Calculated properties

Q: What does HSE06 on r2SCAN geometries give for an O atom (neighbours Zn at 1.96 Å (which has 3 O), Zn at 1.99 Å (4 O), Zn at 2.00 Å (4 O), Zn at 2.01 Å (4 O); 2.19 Å from the defect) at an O vacancy holding one H (charge 0; as H on metal; the missing O was bonded to 4 Zn; nearest metals Zn at 1.8 Å, Zn at 1.9 Å, Zn at 2.1 Å, Zn at 2.4 Å and Zn at 3.6 Å) in amorphous Ga-Zn oxide (Ga:Zn = 1:5) (remark: a learned potential made the glass; this form is never the stable one in HSE06)?
A: The s-like net spin within the atom's PAW radius is 0.009 electrons and the on-site p spin magnetisation within the PAW radius is 0.056 electrons.

Q: What does HSE06 on r2SCAN geometries give for an H atom (neighbours Zn at 1.63 Å (which has 3 O), Zn at 1.68 Å (4 O); nearest O at 2.56 and 2.79 Å) at an O vacancy holding one H (charge 0; as H on metal; the missing O was bonded to 2 In and 2 Zn; nearest metals Zn at 1.7 Å, Zn at 1.8 Å, Ga at 2.7 Å, In at 2.7 Å and Ga at 3.3 Å) in InGaZnO4 quenched into the amorphous state at 270 K ps⁻¹ (remark: a learned potential made the glass; it may ionize in a larger cell; this form is never the stable one in HSE06)?
A: The s-like net spin within the atom's PAW radius is 0.002 electrons.

Task: estimate the DFT-r2SCAN result for an O atom (neighbours Ga at 1.86 Å (which has 4 O), Ga at 1.90 Å (3 O), In at 2.25 Å (6 O); 2.49 Å from the defect) at an O vacancy with one H 3.0 Å away (charge 0; as a hydroxyl; the missing O was bonded to 1 In and 2 Ga; the metals nearest to the vacant site are Ga at 1.4 Å, In at 1.7 Å, Ga at 1.7 Å, Ga at 3.3 Å and Ga at 3.4 Å) in a-InGaZnO (In:Ga:Zn = 1:4:1) (remark: a learned potential made the glass; it may ionize in a larger cell).
Answer: s-like net spin within the atom's PAW radius 0.005 electrons and on-site p spin magnetisation within the PAW radius 0.022 electrons

Task: estimate the DFT-r2SCAN result for an H atom (neighbours In at 1.81 Å (which has 4 O), In at 1.92 Å (5 O); nearest O at 2.75 and 2.85 Å) at an O vacancy holding one H (charge 0; as H on metal; the missing O was bonded to 3 In; nearest metals In at 2.1 Å, In at 2.2 Å, In at 2.8 Å, In at 3.5 Å and Zn at 3.6 Å) in a-In-Zn-O (cation ratio In:Zn = 1:5) (remark: a learned potential made the glass; it may ionize in a larger cell; this form is never the stable one in HSE06).
Answer: s-like net spin within the atom's PAW radius 0.011 electrons

Task: estimate the HSE06 on r2SCAN geometries result for an In atom (neighbours O at 2.14, 2.18, 2.19 and 2.21 Å; H at 1.88 Å; nearest metal In at 3.10 Å; 1.88 Å from the defect) at an O vacancy with one H 3.5 Å away (charge 0; as H on metal; the missing O was bonded to 3 In; the metals nearest to the vacant site are In at 2.0 Å, In at 2.3 Å, In at 2.5 Å, In at 2.8 Å and Zn at 3.4 Å) in amorphous In-Ga-Zn oxide (In:Ga:Zn = 5:1:6) (remark: a learned potential made the glass; it may ionize in a larger cell; this form is never the stable one in HSE06).
Answer: s-like net spin within the atom's PAW radius 0.006 electrons, on-site p spin magnetisation within the PAW radius 0.006 electrons and spin-up minus spin-down d occupation in the atom's PAW sphere 0.003 electrons

Q: What does DFT-r2SCAN give for an In atom (neighbours O at 2.10, 2.11, 2.12, 2.39 and 2.48 Å; nearest metal Ga at 2.92 Å; 2.01 Å from the defect) at an O vacancy with one H 4.0 Å away (charge 0; as H on metal; the missing O was bonded to 2 In and 2 Zn; the metals nearest to the vacant site are Ga at 1.8 Å, In at 2.0 Å, Zn at 2.1 Å, Zn at 2.8 Å and Zn at 3.3 Å) in a-InGaZnO (In:Ga:Zn = 1:1:2) (remark: a learned potential made the glass; this form is never the stable one in HSE06)?
A: The s-like net spin within the atom's PAW radius is 0.021 electrons, the on-site p spin magnetisation within the PAW radius is 0.021 electrons and the spin-up minus spin-down d occupation in the atom's PAW sphere is 0.007 electrons.

Q: What does DFT-r2SCAN give for an O atom (neighbours Ga at 1.85 Å (which has 4 O), Ga at 1.90 Å (3 O), In at 2.16 Å (5 O), Zn at 2.40 Å (5 O); 3.81 Å from the defect) at an O vacancy holding one H (charge 0; as H on metal; the missing O was bonded to 2 Ga and 1 Zn; nearest metals Ga at 2.0 Å, Zn at 2.0 Å, Ga at 2.1 Å, Ga at 3.4 Å and Zn at 3.9 Å) in amorphous In-Ga-Zn oxide (In:Ga:Zn = 1:3:2) (remark: a learned potential made the glass; this form is never the stable one in HSE06)?
A: The s-like net spin within the atom's PAW radius is 0.007 electrons and the on-site p spin magnetisation within the PAW radius is 0.046 electrons.

Q: What does DFT-r2SCAN give for an O atom (neighbours Ga at 1.89 Å (which has 5 O), Zn at 2.01 Å (4 O), In at 2.20 Å (5 O), In at 2.21 Å (5 O); 2.87 Å from the defect) at an O vacancy with one H 2.9 Å away (charge 0; as H on metal; the missing O was bonded to 3 In; the metals nearest to the vacant site are In at 2.1 Å, In at 2.5 Å, In at 2.6 Å, Ga at 2.7 Å and Ga at 3.1 Å) in amorphous In-Ga-Zn oxide (In:Ga:Zn = 2:1:3) (remark: a learned potential made the glass; the structure isn't a minimum in HSE06; it may ionize in a larger cell; this form is never the stable one in HSE06)?
A: The s-like net spin within the atom's PAW radius is 0.007 electrons and the on-site p spin magnetisation within the PAW radius is 0.052 electrons.